- Pca2_1 ZrO2 (111) slab in vacuum (5 cation layers), P ∥ c, 2 × (O → NH) per face, 46 Å² cell: one-shot HSE06 on r²SCAN+rVV10 orbitals and geometries (remark: not checked against measurements; includes the effect of the field from its faces' net charge) excess energy per surface area (mean of both faces, relative to the crystal and free NH3 and H2O at 0 K) 1.904 J/m², energy relative to the bulk monoclinic (P21/c) phase and free NH3 and H2O at 0 K 606.3 meV per cation, energy change from the bare film (per O replaced by NH, taking up NH3 and giving off H2O, negative if favorable) 0.941 eV
- Pca2_1 HfO2 (001) slab in vacuum (6 cation layers), polar axis [001], substitutions of 2 Cl for one O, 1 per side per 26 Å², surfaces named by the polarization before relaxation: one-shot HSE06 on r²SCAN+rVV10 orbitals and geometries (remark: not checked against measurements; the film left that phase as it relaxed, and what it became depends on the search) excess energy per surface area (mean of both faces, relative to the crystal and free HCl and H2O at 0 K) 1.058 J/m², energy relative to the bulk monoclinic (P21/c) phase and free HCl and H2O at 0 K 360.1 meV per cation
- unsupported (0001) nanosheet of 2 cation layers taken from the wurtzite polymorph of ZnO (P6_3mc), 2×2 cell, with 1 × (O²⁻ added on the positive face and O²⁻ taken off on the negative face) per 36 Å² cell, faces named by its polarization as cut: r²SCAN+rVV10 (remark: not checked against measurements; the film left that phase as it relaxed, and what it became depends on the search; the phase may yet survive in DFT) excess energy per surface area (mean of both faces, relative to the crystal) 0.949 J/m², energy relative to the bulk wurtzite (P63mc) phase 535.1 meV per cation, vacuum level at the polarization's positive face minus that at its negative face 0.00 eV
- freestanding Hf0.5Zr0.5O2 membrane with (101) faces and 2 cation layers, derived from the tetragonal P42/nmc polymorph, indexed on a 3.6 × 3.6 × 5.2 Å cell, Hf and Zr in alternate planes, in-plane lattice relaxed, with areas as cut, bare: LDA on r²SCAN+rVV10 geometries (remark: not checked against measurements; the film left that phase as it relaxed, and what it became depends on the search) excess energy per surface area (mean of both faces, relative to the crystal) 0.937 J/m², energy relative to the bulk monoclinic (P21/c) phase 744.0 meV per cation, magnitude of the difference between its faces' vacuum levels 0.00 eV
- unsupported (10-10) nanosheet of 2 cation layers taken from the wurtzite polymorph of GaN (P6_3mc), unpassivated: LDA on r²SCAN+rVV10 geometries (remark: not checked against measurements; the film left that phase as it relaxed, and what it became depends on the search) excess energy per surface area (mean of both faces, relative to the crystal) 1.665 J/m², energy relative to the bulk wurtzite (P63mc) phase 858.5 meV per cation, magnitude of the difference between its faces' vacuum levels 0.00 eV
- isolated Al2O3(001) slab of 2 cation layers built from the θ phase (C2/m), Miller indices referred to a 11.8 × 2.9 × 5.6 Å cell, clean surface: HSE06 on r²SCAN+rVV10 geometries (remark: not checked against measurements; the film left that phase as it relaxed, and what it became depends on the search) excess energy per surface area (mean of both faces, relative to the crystal) 1.019 J/m², energy relative to the bulk α (corundum, R-3c) phase 588.3 meV per cation, magnitude of the difference between its faces' vacuum levels 0.00 eV